rhombohedral BeZn3S4 (space group #160) was studied in r2SCAN, where its softest optical mode frequency at q = 0 (negative if unstable) equals 60.87 1/cm, its average high-frequency dielectric constant equals 5.298, its long-wavelength refractive index n_∞ averaged over polarisation directions equals 2.302 and its n_e − n_o equals 0.016.